LaCu [P63/mmc] by DFT (PBEsol) => E$_{form}$ 0.0 eV/atom
monoclinic In$_2$AlGaN$_3$As [Pm, #6] by PET-OMAD-S (machine-learned potential) => mean atomic volume 15 Å^3/atom
rhombohedral VNbCN [R$\bar{3}$m, #166] by SevenNet-l3i5 (machine-learned potential) => mean atomic volume 10 Å^3/atom
rhombohedral In$_7$P$_2$As$_3$Sb$_2$ [R3m, #160] by HISS => mean atomic volume 29 Å^3/atom